formula  case  theory  remark  result
amorphous multicomponent oxide with In, Ga and Zn cations in a mole ratio of 4:1:1  O atom (bonded to 4 In; 3.48 Å from the defect) at an O vacancy (charge 0; the missing O was bonded to 4 In; nearest metals In at 1.9 Å, In at 2.2 Å, In at 2.3 Å, In at 2.7 Å and In at 3.9 Å)  HSE06 on r2SCAN geometries  such values missed their lab check; a learned potential made the glass  quadrupole coupling C_Q of ¹⁷O -3.87 MHz
a-Ga2O3  O atom (bonded to 3 Ga; 2.84 Å from the defect) at an O vacancy holding one H (charge -1; as H on metal; the missing O was bonded to 3 Ga; nearest metals Ga at 1.5 Å, Ga at 1.7 Å, Ga at 2.0 Å, Ga at 3.1 Å and Ga at 3.3 Å)  HSE06 on r2SCAN geometries  such values missed their lab check; a learned potential made the glass; metals trap two of the electrons  quadrupole coupling C_Q of ¹⁷O 5.24 MHz
amorphous In-Zn mixed oxide with a molar In-to-Zn ratio of 1:1  O atom (bonded to 4 In; 3.91 Å from the defect) at an O vacancy with one H 4.6 Å away (charge -1; as H on metal; the missing O was bonded to 3 In and 1 Zn; the metals nearest to the vacant site are In at 1.7 Å, In at 2.3 Å, In at 2.5 Å, In at 2.5 Å and Zn at 3.5 Å)  LAK on r2SCAN geometries  such values missed their lab check; a learned potential made the glass; it may ionize in a larger cell; metals trap two of the electrons, and in HSE06 such forms are almost never as stable as charge +1  quadrupole coupling C_Q of ¹⁷O -2.21 MHz
amorphous multicomponent oxide with In, Ga and Zn cations in a mole ratio of 3:2:1  O atom (bonded to 3 In and 1 Ga; to 2 In and 1 Ga without the defect; 3.89 Å from the defect) at an O vacancy (charge +2; the missing O was bonded to 3 In and 1 Zn; nearest metals In at 2.3 Å, In at 2.3 Å, Zn at 2.5 Å, In at 2.5 Å and Ga at 3.4 Å)  HSE06 on r2SCAN geometries  such values missed their lab check; a learned potential made the glass; includes a lasting rearrangement of the glass  quadrupole coupling C_Q of ¹⁷O 3.08 MHz
amorphous In-Ga oxide (In:Ga = 2:1)  O atom (bonded to 2 In and 1 Ga at 1.86 to 2.13 Å), defect-free, quenched sample 4  LAK on r2SCAN geometries  such values missed their lab check; a learned potential made the glass  quadrupole coupling C_Q of ¹⁷O 4.95 MHz
amorphous In-Ga mixed oxide with a molar In-to-Ga ratio of 1:5  O atom (bonded to 1 In and 2 Ga at 1.81 to 2.12 Å), no defects, quench #8  LAK on r2SCAN geometries  such values missed their lab check; a learned potential made the glass  quadrupole coupling C_Q of ¹⁷O 5.16 MHz
amorphous Ga-Zn oxide (Ga:Zn = 5:1)  O atom (bonded to 3 Ga; 3.31 Å from the defect) at an O vacancy (charge 0; the missing O was bonded to 3 Ga and 1 Zn; nearest metals Ga at 1.4 Å, Ga at 1.8 Å, Zn at 2.6 Å, Ga at 2.8 Å and Ga at 3.5 Å)  r2SCAN meta-GGA  such values missed their lab check; a learned potential made the glass; includes a lasting rearrangement of the glass  quadrupole coupling C_Q of ¹⁷O 4.89 MHz; field-gradient asymmetry η 0.75
amorphous multicomponent oxide with In, Ga and Zn cations in a mole ratio of 1:2:1  O atom (bonded to 2 In and 1 Ga; 3.82 Å from the defect) at interstitial H (charge -1; as a hydroxyl; nearest metals In at 2.7 Å, In at 2.9 Å, Ga at 3.1 Å, Ga at 3.2 Å and In at 3.2 Å)  LAK on r2SCAN geometries  such values missed their lab check; a learned potential made the glass; metals trap two of the electrons, and in HSE06 such forms are almost never as stable as charge +1; includes a lasting rearrangement of the glass  quadrupole coupling C_Q of ¹⁷O 3.37 MHz
amorphous multicomponent oxide with In, Ga and Zn cations in a mole ratio of 5:1:6  O atom (bonded to 4 In; 2.76 Å from the defect) at an O vacancy with one H 2.4 Å away (charge -1; as H on metal; the missing O was bonded to 1 In and 2 Zn; the metals nearest to the vacant site are Zn at 1.5 Å, Zn at 1.6 Å, In at 2.4 Å, Zn at 2.8 Å and Zn at 2.9 Å)  LAK on r2SCAN geometries  such values missed their lab check; a learned potential made the glass; it may ionize in a larger cell; metals trap two of the electrons, and in HSE06 such forms are almost never as stable as charge +1  quadrupole coupling C_Q of ¹⁷O -1.58 MHz
amorphous Ga-Zn oxide (Ga:Zn = 1:1)  O atom (bonded to 1 Ga and 2 Zn; 1.73 Å from the defect) at interstitial H (charge -1; as a hydroxyl; nearest metals Zn at 2.2 Å, Zn at 2.3 Å, Ga at 2.4 Å, Ga at 2.5 Å and Zn at 2.6 Å)  HSE06 on r2SCAN geometries  such values missed their lab check; a learned potential made the glass; metals trap two of the electrons; includes a lasting rearrangement of the glass  quadrupole coupling C_Q of ¹⁷O 5.89 MHz
underdense amorphous InGaZnO4 of density 5.53 g/cm³  O atom (bonded to 3 In and 1 Ga; to 4 In without the defect; 3.84 Å from the defect) at an O vacancy with one H 2.5 Å away (charge -1; as H on metal; the missing O was bonded to 4 In; the metals nearest to the vacant site are In at 1.9 Å, In at 2.0 Å, In at 2.5 Å, In at 2.7 Å and Ga at 3.6 Å)  r2SCAN meta-GGA  such values missed their lab check; a learned potential made the glass; metals trap two of the electrons, and in HSE06 such forms are almost never as stable as charge +1; includes a lasting rearrangement of the glass  quadrupole coupling C_Q of ¹⁷O 2.20 MHz; field-gradient asymmetry η 0.53
amorphous multicomponent oxide with In, Ga and Zn cations in a mole ratio of 1:1:2  O atom (bonded to 1 In, 1 Ga and 1 Zn; 3.01 Å from the defect) at interstitial H (charge -1; as H on metal; nearest metals Zn at 1.7 Å, Ga at 1.7 Å, Zn at 2.6 Å, Ga at 3.2 Å and In at 3.3 Å)  HSE06 on r2SCAN geometries  such values missed their lab check; a learned potential made the glass; usually not the lowest form at this charge; includes a lasting rearrangement of the glass  quadrupole coupling C_Q of ¹⁷O 5.16 MHz